DFT-r2SCAN predicts that 1/2[1-10](111) slip in elemental silicon in Fd-3m (in the shuffle set, with 10×10²⁰ free holes per cm³) (remark: not checked against measurements) has an unstable stacking fault energy γ_usf with relaxation only normal to the slip plane of 1759 mJ/m², a normalised shear displacement at the peak of the γ-line, out-of-plane relaxation only of 0.5 and a τ_max (relaxed only along the normal) of 16.15 GPa.

PBEsol ΔSCF on r2SCAN+rVV10 geometries gives a Si atom (in H3OSi; bonded to 2 H and O, and to O of the surface) of the adsorbed product of the step O-SiH3* + H2O → O-SiH2(OH)* + H2 (earlier: SiH3(NiPr2) binds at O-H and loses NiPr2 as HNiPr2) on a-InGaZnO4 (6.9 OH/nm²) (coverage 0.86 per nm²) (remark: not checked against measurements; one small patch, and a learned potential made the glass; the surface is metastable, as it has a lower form; the product may have lower forms) a Si 2p3/2 binding energy shift relative to Si bonded to 3 H and N in gas-phase SiH3(NiPr2) of -0.32 eV.